{"formula": "Si(100)-(2×1), with one Br on each dimer atom", "case": "one impact of a neutral 5 eV Cl atom, incident along the normal, on a line that passes 0.93 Å from Br 2.1 Å above the top and 0.70 Å from Si at the top, slab at 0 K, depths below the host's highest atom, negative above it", "xc": "r2SCAN molecular dynamics", "remark": "one trajectory, not a mean", "projectile's kinetic energy 75.3 fs into the simulation [eV]": 2.13, "projectile's kinetic energy 93.8 fs into the simulation [eV]": 2.11, "projectile's kinetic energy 133.1 fs into the simulation [eV]": 1.76, "projectile's kinetic energy 174.6 fs into the simulation [eV]": 1.74, "projectile's kinetic energy 195.1 fs into the simulation [eV]": 1.69, "projectile's kinetic energy 237 fs into the simulation [eV]": 1.66}